{"compound": "Na-Au-Sn compound Na2AuSn3", "space_group": "P63/mmc", "system": "neutral point defect Sn(Au), supercell size: 24 atoms, reference: pure elements", "method": "PBEsol", "formation energy [eV]": 0.99}
{"compound": "strontium nitride (SrN6)", "space_group": "Fddd", "system": "neutral point defect V(N) (3-fold site), 56-site supercell, μ_N at the N-rich limit", "method": "r2SCAN", "formation energy [eV]": 0.68}
{"compound": "sodium strontium lanthanum sulfide (NaSr2LaS4)", "space_group": "P2/m", "system": "neutral point defect Na(La), supercell size: 32 atoms, reference: pure elements", "method": "N12", "remark": "doubtful: it includes the strain energy of another functional's geometry", "formation energy [eV]": 6.05}
{"compound": "BeAcGeH", "space_group": "P3m1", "system": "neutral H vacancy, 36-atom cell, from the pure elements", "method": "SevenNet-l3i5 (machine-learned potential)", "formation energy [eV]": 0.43}
{"compound": "ordered Sn0.125Ge0.875", "space_group": "C2/m", "system": "neutral point defect Ge(Sn), 32-site supercell, μ_Ge at the Ge-rich limit", "method": "r²SCAN+rVV10", "remark": "doubtful: it includes the strain energy of another functional's geometry", "formation energy [eV]": 0.12}
{"compound": "Nb8AsP7", "space_group": "P1", "system": "neutral Nb vacancy (site 1 of 5), 32-atom cell, from the pure elements", "method": "N12", "remark": "doubtful: it includes the strain energy of another functional's geometry", "formation energy [eV]": 5.33}
{"compound": "hafnium titanium vanadium selenide (HfTiVSe6)", "system": "neutral point defect Vac(Se) (next to 1 Hf and 2 Ti) in a sheet, supercell size: 27 atoms, reference: pure elements", "method": "r2SCAN", "formation energy [eV]": 1.16}
{"compound": "Sc6CoTe2", "space_group": "P-62m", "system": "neutral Co interstitial, 27-atom cell, from the pure elements", "method": "HSE06", "remark": "doubtful: it includes the strain energy of another functional's geometry", "formation energy [eV]": 0.50}